First-principles data

[HSE06] KAu(SO4)2 (space group C2/c), (010) surface, ending in 2 O over 2 O and 2 O, from the bulk band edges: EA = 5.71 eV
[r2SCAN+U] monoclinic CrFeO₆Y₂(111) surface (space group No. 14), O termination above 3 O, from the bulk band edges: EA = 3.91 eV
[HSE06] BaTiO3 (space group P63/mmc), (10-11) surface, ending in BaO2 (out of BaO3) over Ba, from the bulk band edges: EA = 1.85 eV; vs experimental value: BaTiO3 (phase not stated): electron affinity = 3.82 eV (conduction band minimum relative to vacuum)
[r2SCAN+U] monoclinic BaF₇MgMn(010) surface (space group No. 14), 2 F termination above BaF, from the bulk band edges: EA = 4.38 eV
[r2SCAN+U] monoclinic CuF₄Ni(001) surface (space group No. 14), F termination above F and CuNi, from the bulk band edges: EA = 5.80 eV
[r2SCAN+rVV10] tetragonal AuI (aurous iodide) (space group No. 138), (001) surface, I termination above 2 Au, from the bulk band edges: EA = 3.39 eV
[r2SCAN] β-YPS(110) surface, 2 O termination above Y, from the bulk band edges: EA = 1.59 eV
[HSE06] orthorhombic Ca₂CuO₃ (dicalcium cuprate) (space group No. 71), (110) surface, Ca₂CuO₂ termination above O, from the bulk band edges: EA = 1.45 eV
[r2SCAN+rVV10] Ba2Ca2BiSbS (space group I4mm), (112) surface, ending in half a plane of S over Bi, from the bulk band edges: EA = 3.35 eV
[HSE06] trigonal BaF₆Mn₂(101̄0) surface (space group No. 162), 2 F termination above Mn, from the bulk band edges: EA = 1.72 eV
[r2SCAN+rVV10] rhombohedral CeRbSe₂(101̄1) surface (space group No. 166), a half layer of Rb termination above Se, from the bulk band edges: EA = 2.09 eV
[HSE06] cubic F₆InTa(100) surface (space group No. 225), F termination above InTaF₄, from the bulk band edges: EA = 2.75 eV
[r2SCAN+rVV10] monoclinic CuGaSeTe(111̄) surface (space group No. 9), Se termination above Ga, from the bulk band edges: EA = 4.36 eV
[HSE06] orthorhombic Ba₂O₃Pt(101) surface (space group No. 71), Ba termination above O, from the bulk band edges (remark: The ionisation energy lies outside the usual range, so it may be wrong): EA = 0.73 eV
[r2SCAN] CaCl2-type platinic oxide(110) surface, O termination above O and 2 Pt, from the bulk band edges: EA = 6.66 eV
[HSE06] rhombohedral NdTe₂Tl(101̄4) surface (space group No. 166), Te termination above TlNd, from the bulk band edges (remark: 4f levels left out): EA = 3.23 eV